Compound, Symmetry, Case, Functional, Remark, (3+/2+) thermodynamic transition level above the valence band edge [eV], (3+/2+) thermodynamic transition level below the conduction band edge [eV]
4H-carborundum, #186, "Al replacing C (Al(C)), at the k site of C, total magnetic moment 2 μ_B for q = +3 and 1 μ_B for q = +2", r²SCAN, the spin is unsure; the same atoms are lower as another defect; this method missed its lab check, 0.32, 2.28